compound	case	method	remark	result
WF3 adsorbed on W(110)	-	r2SCAN+rVV10//rev-vdW-DF2	the same calculation in rev-vdW-DF2 missed its lab check	energy of adsorption (negative = exothermic) -5.61 eV; formation energy w.r.t. W(s) + HF(g) + H2(g) -3.50 eV
CH3-Si(111) (every atop Si site bearing one CH3)	etch step (*Si)3Si(CH3) + HF(g) + HF(g) → (*Si)2SiF(CH3) + *SiH + HF(g) (HF breaking the Si-Si back bond, with a second HF as the proton's relay), periodic slab with a lateral area of 1.15 nm²	transition-state theory on rev-vdW-DF2//r2SCAN+rVV10	r2SCAN+rVV10 missed its lab check on barriers	log₁₀[k(25 °C)/s⁻¹] for reaction from the adsorbed complex -19.1; log₁₀[k(250 °C)/s⁻¹] for reaction from the adsorbed complex -6.9; log₁₀[k(600 °C)/s⁻¹] for reaction from the adsorbed complex -0.5